Calculated properties

ZrMnPt2 [P4/mmm, tetragonal], neutral Mn vacancy (V_Mn), 32-atom cell, μi = μi(pure element)
functional: DFT (r2SCAN)
E_f: 1.1 eV

Mg2PdO4 [Imma, orthorhombic], neutral O vacancy (V_O) (next to 3 Mg and 1 Pd), 56-atom cell, μi = μi(pure element)
functional: r²SCAN+D3(BJ)
E_f: 3.6 eV

FePt4Ni4 [I4/mmm], neutral Fe-on-Ni antisite, 27-atom cell, from the pure elements
functional: DFT (PBEsol)
E_f: -0.2 eV

Mo3VS6Se2 [P3m1, trigonal], neutral S antisite on the Se site (S_Se) (site 1 of 2), 36-atom cell, μi = μi(pure element)
functional: r²SCAN+D3(BJ)
E_f: -0.5 eV

PbC4O4 [I41/amd, tetragonal], neutral O self-interstitial (O_i), 36-atom cell, μi = μi(pure element)
functional: MACE-MPA-0 (machine-learned potential)
E_f: 1.6 eV

IrIn5 [Pmma, orthorhombic], neutral In vacancy (V_In) (site 3 of 4), 24-atom supercell, In-rich conditions
functional: DFT (r2SCAN)
E_f: 0.8 eV

SnGe6Si [Cm], neutral Si vacancy, 32-atom cell, from the pure elements
functional: DFT (LDA)
E_f: 1.5 eV

LiSr2AgO4 [P4/mmm, tetragonal], neutral Sr vacancy (V_Sr), 32-atom cell, μi = μi(pure element)
functional: DFT (LDA)
remark: doubtful: it includes the strain energy of another functional's geometry
E_f: 8.9 eV

K3TiNb2O9 [P-3m1], neutral Nb-on-K antisite (site 2 of 2), 30-atom cell, from the pure elements
functional: mBEEF
remark: doubtful: it includes the strain energy of another functional's geometry
E_f: -2.2 eV

In4Ga2AlP7 [R3m, rhombohedral], neutral P vacancy (V_P) (site 3 of 7), 42-atom cell, μi = μi(pure element)
functional: MACE-MPA-0 (machine-learned potential)
E_f: 1.9 eV

RbNiC2N2Br [I4/mmm, tetragonal], neutral Rb vacancy (V_Rb), 28-atom cell, μi = μi(pure element)
functional: DFT (PBEsol)
E_f: 3.5 eV

Mg3GeSi4N8 [C2], neutral Si vacancy (site 1 of 3), 32-atom cell, from the pure elements
functional: r²SCAN+rVV10
remark: doubtful: it includes the strain energy of another functional's geometry
E_f: 4.9 eV